First-principles data

SrOs2P2 (I4/mmm) was studied in DFT (r2SCAN), where its mean atoms-in-molecules (AIM) charge on Sr equals 1.46 e, its mean atoms-in-molecules (AIM) charge on Os equals -0.28 e and its mean atoms-in-molecules (AIM) charge on P equals -0.45 e.